Simulation summary

[r2SCAN] (010) Sr6GeN2 surface [C2/m], 10.5 Å thick film: work function = 2.5 eV
[r2SCAN] (101) Fe2Si surface [P4/mmm], 10.5 Å thick film (remark: doubtful): work function = 4.4 eV
[BEEF-vdW] (11-20) CaAuAs surface [P-6m2], 15.2 Å thick film: work function = 4.1 eV
[HSE06] (110) ZrRuRhGa surface [F-43m], 6.6 Å thick film: work function = 4.0 eV
[optB88-vdW] AgCu4Al2, film, in (100) orientation,, thickness: approx. 8 Å, indexing: ordered cell, substitution: Ir for outermost Ag: work function = 4.6 eV
[r2SCAN] (110) Zr2NbAg surface [P4/mmm], 4.8 Å thick film: work function = 3.9 eV
[HSE06] (110) Sc5Pt4Ga surface [P4/mmm], 4.6 Å thick film: work function = 3.7 eV
[LDA] (11-20) ordered InP0.25As0.75 surface [R-3m], 4.0 Å thick film: work function = 4.8 eV
[AM05] (0001) AgAl surface [P63/m], 9.4 Å thick film: work function = 4.0 eV
[MS0] (001) LaRhBN surface [P4/nmm], 22.4 Å thick film: work function = 1.8 eV
[r2SCAN] Au4Al3 [I4/mmm], (110) surface, 4.9 Å film: work function = 4.7 eV
[SG4] CaAg2TeSe4 [Imma], (110) surface, 14.1 Å film: work function = 4.6 eV